DFT results

| Crystal | System | Theory | Remark | Free energy of the pre-reaction complex with respect to the isolated reactants at 25 °C [kJ mol⁻¹] | Activation free energy from the separated reactants to the first transition state (Si–O bond formation) at 25 °C [kJ mol⁻¹] | Gibbs energy change from the separated reactants to the first intermediate (adduct) at 25 °C [kJ mol⁻¹] | Relative free energy of the second transition structure (H transfer) at 25 °C, with the sum of the isolated reactants set to zero [kJ mol⁻¹] | Relative Gibbs energy of the adduct INT2 (25 °C, separated reactants as zero) [kJ mol⁻¹] | TS3 free energy referenced to the free reactants (Si-O bond making, 25 °C) [kJ mol⁻¹] |
|---|---|---|---|---|---|---|---|---|---|
| Si nitride Si-N scission by H₃PO₄ (SiF₃-NHSiH₃ cluster, aqueous phase) | 1 M etchant, 3 more waters treated explicitly, associative channel | ωB97M-V/C-PCM//B3LYP-D4 | this method missed its lab check | 26.6 | 34.5 | 20.2 | 28.4 | -13.4 | 6.4 |